compound	space group	method	result
trigonal SrPdPuO6	P-31c	r2SCAN	calculated smallest direct band-gap energy E_g,dir 0.89 eV; calculated band gap in the presence of spin-orbit coupling 0.76 eV
Rb3Mg2CdCl9	P-3m1	HSE06	calculated smallest direct band-gap energy E_g,dir 4.96 eV; calculated band gap in the presence of spin-orbit coupling 4.77 eV
PbAcO2I	P21/m	HSE06	calculated smallest direct band-gap energy E_g,dir 4.08 eV; calculated band gap in the presence of spin-orbit coupling 3.66 eV; calculated minimum direct band gap with spin-orbit coupling 3.86 eV
tetragonal K2YbMgAs2	P-4m2	HSE06	calculated smallest direct band-gap energy E_g,dir 1.36 eV; calculated band gap in the presence of spin-orbit coupling 0.81 eV; calculated minimum direct band gap with spin-orbit coupling 0.87 eV
tetragonal CuHg2BSe4	I-4	HSE06	calculated smallest direct band-gap energy E_g,dir 0.71 eV; calculated band gap in the presence of spin-orbit coupling 0.62 eV; calculated minimum direct band gap with spin-orbit coupling 0.62 eV
monoclinic SrFeF5	P2_1/c	HSE06	calculated smallest direct band-gap energy E_g,dir 5.10 eV
SrGaSiH	P3m1	r2SCAN	calculated smallest direct band-gap energy E_g,dir 1.46 eV
triclinic C12H14N2OS	P-1	HSE06	calculated smallest direct band-gap energy E_g,dir 4.20 eV; calculated band gap in the presence of spin-orbit coupling 4.15 eV
orthorhombic K3EuSi3O8(OH)2	Pnma	HSE06	calculated smallest direct band-gap energy E_g,dir 4.13 eV
monoclinic PaGeO4F	C2/m	HSE06	calculated smallest direct band-gap energy E_g,dir 4.83 eV; calculated band gap in the presence of spin-orbit coupling 4.76 eV; calculated minimum direct band gap with spin-orbit coupling 4.76 eV
monoclinic Cu2MgSiSe3S	Cm	HSE06	calculated smallest direct band-gap energy E_g,dir 2.22 eV; calculated band gap in the presence of spin-orbit coupling 2.20 eV
monoclinic C3H8NO5P	P2_1/c	HSE06	calculated smallest direct band-gap energy E_g,dir 7.12 eV; calculated band gap in the presence of spin-orbit coupling 7.12 eV
tetragonal LiMgScF6	P4_2nm	HSE06	calculated smallest direct band-gap energy E_g,dir 9.17 eV; calculated band gap in the presence of spin-orbit coupling 9.17 eV
monoclinic Rb3NpF6	C2	HSE06	calculated smallest direct band-gap energy E_g,dir 2.41 eV
Y3BiO3	C2/m	HSE06	calculated smallest direct band-gap energy E_g,dir 1.23 eV; calculated band gap in the presence of spin-orbit coupling 0.70 eV; calculated minimum direct band gap with spin-orbit coupling 1.14 eV
cubic BaCaAuSb	F-43m	HSE06	calculated smallest direct band-gap energy E_g,dir 1.27 eV; calculated band gap in the presence of spin-orbit coupling 0.75 eV; calculated minimum direct band gap with spin-orbit coupling 0.98 eV